Calculated properties

α-cristobalite SiO2(101) with 4.9 single silanols per nm², C atom (in a molecule with no bond to the surface; bonded to 3 H and N; one of 6 alike) of intact adsorbed B(NMe2)3, coverage 0.61 per nm² by HSE06 ΔSCF on r2SCAN+rVV10 geometries (remark: its lab check passed, but had no case like this) -> C 1s core-level binding energy (CLBE, from the surface's pre-adsorption vacuum level, aligned to one measured peak) 291.28 eV
bare monoclinic-phase HfO2 (001) substrate, C atom (bonded to 3 H and Si; one of 3 alike) of intact adsorbed SiMe3Cl, coverage 0.95 per nm² by r2SCAN ΔSCF on r2SCAN+rVV10 geometries (remark: its lab check passed, but had no case like this; the surface is metastable, as it has a lower form; at best metastable, as a reacted form is lower; a bond of the surface opens) -> C 1s core-level binding energy (CLBE, from the surface's pre-adsorption vacuum level, aligned to one measured peak) 290.37 eV
Ru(0001), with a full layer of H in fcc hollows, C atom (in a molecule with no bond to the surface; bonded to 3 H and O; 7.3 Å above the adsorbate-free surface's top heavy atom) of intact adsorbed Hf(OMe)4, coverage 0.99 per nm² by r2SCAN ΔSCF on r2SCAN+rVV10 geometries (remark: its lab check passed, but had no case like this; the hole is probably overscreened in this small cell; a charge-transfer final state, so the main line may lie higher) -> C 1s BE (vs. EF, one-point calibration to experiment) 287.55 eV
hydroxylated α-Al2O3(0001) (15.3 bridging OH/nm²), C atom (in C4H13AlN; bonded to 3 H and C) of the adsorbed product of the step O-H* + AlH3(NEtMe2) → O-AlH2(NEtMe2)* + H2, coverage 0.73 per nm² by r2SCAN ΔSCF on r2SCAN+rVV10 geometries (remark: its lab check passed, but had no case like this; the product may have lower forms) -> C 1s core-level binding energy (CLBE, from the surface's pre-adsorption vacuum level, aligned to one measured peak) 289.48 eV
bare amorphous InGaZnO4 substrate, C atom (in C4H12HfN2; bonded to 3 H and N; one of 4 alike) of the adsorbed product of the step Hf(NMe2)3* → Hf(NMe2)2* + NMe2* (earlier: Hf(NMe2)4 dissociates at its bond to NMe2), coverage 0.86 per nm² by r2SCAN ΔSCF on r2SCAN+rVV10 geometries (remark: its lab check passed, but had no case like this; one small patch, and a learned potential made the glass; the product may have lower forms) -> C 1s core-level binding energy (CLBE, from the surface's pre-adsorption vacuum level, aligned to one measured peak) 291.09 eV
bare Al(111) slab, C atom (bonded to 3 H and C; one of 4 alike) of intact adsorbed Hf(NEtMe)4, coverage 0.69 per nm² by r2SCAN ΔSCF on r2SCAN+rVV10 geometries (remark: its lab check passed, but had no case like this; the hole is probably overscreened in this small cell; a charge-transfer final state, so the main line may lie higher) -> C 1s BE (vs. EF, one-point calibration to experiment) 285.60 eV
hydroxylated wurtzite ZnO(0001), with 5.6 bridging OH per nm², C atom (in C4H10Ga; bonded to 2 H, C and Ga; one of 2 alike) of reacted GaEt3 (split into C4H10Ga (on O) and C2H5 (on Zn)), coverage 0.92 per nm² by r2SCAN ΔSCF on r2SCAN+rVV10 geometries (remark: its lab check passed, but had no case like this; the slab has an unscreened polarization field; the slab's own field lowers the top's lines by roughly 0.2 eV against the substrate's; other products may be lower) -> C 1s core-level binding energy (CLBE, from the surface's pre-adsorption vacuum level, aligned to one measured peak) 286.80 eV
TiN(111) with a full NH adlayer extending the nitrogen sublattice, C atom (bonded to 3 H and C; one of 3 alike) of intact adsorbed AlEt3, coverage 1.08 per nm² by PBEsol ΔSCF on r2SCAN+rVV10 geometries (remark: its lab check passed, but had no case like this; an idealized termination; the hole is probably overscreened in this small cell) -> C 1s BE (vs. EF, one-point calibration to experiment) 285.03 eV